Computed values

We ran DFT-LDA on monoclinic P21/c HfO<sub>2</sub> with 3.12% cation-site Be doping and 1.56% of O sites vacant for charge compensation (lattice-matched to the polar phase's (001) plane under +2% biaxial strain, own minimum-energy orientation, cation disorder from a single Hf<sub>31</sub>BeO<sub>63</sub> SQS) (remark: not checked against measurements) and found that its shortest edge of the pseudocubic cell is 5.051 Å, its middle edge of the pseudocubic cell is 5.092 Å and its longest edge of the pseudocubic cell is 5.286 Å.
We ran r2SCAN meta-GGA on polar orthorhombic (Pca21) HfO2 with Al on 6.25% of the cation sites and compensating vacancies on 1.56% of the O sites (clamped to the polar phase's (001) plane at +1% biaxial strain, in its own lowest orientation, one quasi-random Hf30Al2O63 cell) (remark: not checked against measurements) and found that its shortest edge of the pseudocubic cell is 4.990 Å, its middle edge of the pseudocubic cell is 5.060 Å and its longest edge of the pseudocubic cell is 5.296 Å.